Calculations on an O vacancy with added F near the interface of SiO2 on the polar faces of 4H-SiC (0.7 Å into the amorphous SiO2 from interface 2, the C face, (000-1), of 4H-SiC against SiO2) with HSE06 hybrid DFT (remark: one site in one model; its depth differs with its charge; this method missed its lab check) yield an isotropic C-13 hyperfine coupling of the atom with the most spin (charge state 0) of 98.6 MHz.